{"formula": "the gas-phase dissociative electron attachment e⁻ + RuF2(NH2) → RuF2⁻ + NH2", "xc": "B2GP-PLYP-D3(BJ)//ωB97X-D3(BJ)", "remark": "not checked against measurements; a ground state's spin is unsure", "thermochemical threshold E_th(0 K) [eV]": 0.10}
{"formula": "h-BN-like Al0.83Sc0.17N with 8.33% In substitution on the cation sublattice, layers constrained to be planar", "case": "stress-free, one quasi-random Al36Sc8In4N48 cell", "xc": "r2SCAN+rVV10", "remark": "not checked against measurements", "ΔE relative to wurtzite [meV per formula unit]": 183.0}
{"formula": "the gas-phase dissociation SnMeF2 → SnMeF + F", "xc": "PBE0-D3(BJ)//ωB97X-D3(BJ)", "remark": "not checked against measurements", "BDE(0 K) [eV]": 3.54}
{"formula": "COOH_ad → CO2_ad + H_ad on δ-Ni2Si (100) (Ni-terminated, axes b < a < c)", "xc": "harmonic transition-state theory on RPBE//rev-vdW-DF2", "log10 k_fwd (s⁻¹) at 200 °C": 2.7, "log10 k_fwd (s⁻¹) at 300 °C": 4.6, "log10 k_fwd (s⁻¹) at 400 °C": 6.0, "log10 of the reverse rate constant in s⁻¹ at 300 °C, per site at unit coverages": 3.8}
{"formula": "ruthenium monosilicide (RuSi)", "sg": "Pm-3m", "case": "one B atom captured by the Si monovacancy, B next to 4 Ru and 1 Si, including the vacancy's formation, B taken from B2H6 with release of H2, removed Si referred to the pure element", "xc": "RPBE on rescaled r2SCAN geometries", "remark": "not checked against measurements", "solution energy E_sol excluding zero-point energy [eV]": 1.75, "ZPE-corrected solution energy (ZPE from r2SCAN) [eV]": 1.41}
{"formula": "gas-phase dissociative ionization e⁻ + n-C4F9 → 1-C4F8 + F⁺ + 2 e⁻", "case": "parent molecule: nonafluorobutyl radical", "xc": "B2GP-PLYP-D3(BJ)//ωB97X-D3(BJ)", "remark": "not checked against measurements", "thermochemical threshold E_th(0 K) [eV]": 19.76}
{"formula": "solid C3H6F5NOSi (SMILES C[N+]1(C)O[Si-]1(F)(F)C(F)(F)F)", "case": "molecular crystal, space group Pnma, 4 formula units per primitive cell", "xc": "r2SCAN+rVV10//rev-vdW-DF2", "remark": "the same calculation in rev-vdW-DF2 missed its lab check on differences between like compounds; the molecule's bonding changes as it leaves the crystal", "static sublimation energy without vibrational contributions [kJ/mol]": 79.9, "molar sublimation enthalpy Δ_subH_m(298 K) [kJ/mol]": 74.7}
{"formula": "germanium (Ge)", "case": "substitutional S adjacent to a Ge vacancy, at the measured lattice, charge -2, atom: Ge with 4 Ge at 2.50 to 3.11 Å, 2.0 Å from the defect", "xc": "HSE06 ΔSCF on r2SCAN geometries", "remark": "such values missed their lab check; one k-point can split like atoms by about 0.3 eV", "Ge 2p XPS chemical shift relative to the defect-free host [eV]": -1.09}